Formula, Symmetry, Functional, Remark, Average electron effective mass [m_e]
cesium potassium bismuth fluoride CsK2BiF6, R3, r2SCAN meta-GGA, -, 1.14
ZnHfN2, I41/amd, r2SCAN meta-GGA, -, 0.39
Na2SrBr4, C2/m, r²SCAN+D3(BJ)-ATM, -, 0.35
CaSr3S4, P4/mmm, DFT (PBEsol), doubtful, 0.40
scandium aluminum nitride Sc2AlN3, C2/m, r2SCAN meta-GGA, -, 0.34
barium strontium carbide Ba3SrC8, C2, optB88-vdW, -, 0.56
K2CuIrH6, P-3m1, r2SCAN meta-GGA, -, 0.71
magnesium mercury zinc telluride Mg3HgZn2Te6, P3m1, DFT (PBEsol), -, 0.09
Cd3Ga3Te2SeI3, P31m, r²SCAN+D3(BJ), -, 0.15
SnGe3S8, C2/m, rVV10, doubtful, 0.41
NaTlSeS2, Cc, DFT-LDA, -, 0.31
AgZn2InS4, I-42m, HSE06 hybrid DFT, -, 0.18